Calculated properties

Compound; Space group; System; Functional; Remark; Specific surface energy [J/m²]
Ba2WO5 (1 0 1); Pca21; -; r²SCAN; -; 0.48
NbFeRuAl (1 0 0); P4/nmm; spin polarisation off; r²SCAN; -; 2.85
NbWGeSi3; P4mm; (102) surface; r²SCAN; -; 2.05
ordered Ba0.5Ca0.5Al4 (1 0 1); P4/mmm; -; r²SCAN; -; 0.87
Cu3Al4Si4 (1 5 0); Ibam; -; PBEsol; -; 1.02
Pd4ZnAl3; I4/mmm; (101) surface; r²SCAN; -; 1.52
TmAcSc2O6; Pmc21; (010) surface; r²SCAN; -; 1.16
ZrNb10N (1 1 0); P4/nmm; -; r²SCAN; -; 2.16
Li2Zn3GeP4 (1 1 1); I-42m; -; r²SCAN; may be polar; 0.78
Y2ScAlO (1 0 0); P4/mmm; -; r²SCAN; -; 1.07
Sc7As5Te2; R-3m; (01-18) surface; PBEsol; -; 1.03
SrNbO3 (1 0 1); Pnma; -; r²SCAN; -; 1.40